First-principles data

MACE-MPA-0 (machine-learned potential) run on ErRuNiSi2 (I-4m2) (remark: without LO-TO splitting) finished: highest phonon wavenumber at q = 0 (without LO–TO splitting) = 386 cm^-1
PET-OMat-S (machine-learned potential) run on PtPdGe2 (No. 26) (remark: without LO-TO splitting) finished: highest phonon wavenumber at q = 0 (without LO–TO splitting) = 234 cm^-1
MACE-MPA-0 (machine-learned potential) run on Cu2SeBr (No. 160) (remark: without LO-TO splitting) finished: highest phonon wavenumber at q = 0 (without LO–TO splitting) = 203 cm^-1
DFT-PBEsol run on PdNi (No. 187) (remark: without LO-TO splitting) finished: highest phonon wavenumber at q = 0 (without LO–TO splitting) = 263 cm^-1